* free-standing Janus WSSe ML (2H) containing Cr at one W site: r2SCAN+rVV10 (remark: not checked against measurements) formation energy when neutral (from bcc Cr and bcc W) 0.75 eV
* an adatom of Ni on the Se face on free-standing monolayer MoSSe (Janus 2H): HSE06 (remark: a hybrid suits the metal reservoir poorly; not checked against measurements) formation energy when neutral (from fcc Ni) 1.94 eV
* substitutional C at an inner N site in a freestanding WSi2N4 monolayer: rev-vdW-DF2 (remark: depends on the cell's size; not checked against measurements) formation energy when neutral (from graphite and N2 gas) 2.86 eV
* Te_S + V_S pair on opposite faces of a free-standing 2H-MoS2 monolayer: HSE06 (remark: not checked against measurements) formation energy when neutral (from solid Te and α-S) 4.13 eV
* silicon atom replacing selenium in a free-standing GaSe monolayer: HSE06 (remark: not checked against measurements) formation energy when neutral (from diamond-structure Si and solid Se) 2.96 eV
* Y on B's site in free-standing monolayer h-BN: rev-vdW-DF2 (remark: depends on the cell's size; not checked against measurements) formation energy when neutral (from hcp Y and α-B) 2.69 eV
* antimony atom replacing selenium in a free-standing 1T-ZrSe2 monolayer: rev-vdW-DF2 (remark: a lower bound, as the guest's own compounds aren't counted; not checked against measurements) formation energy when neutral (Zr-rich, with Sb from solid Sb) 0.61 eV, formation energy when neutral (Se-rich, with Sb from solid Sb) 2.56 eV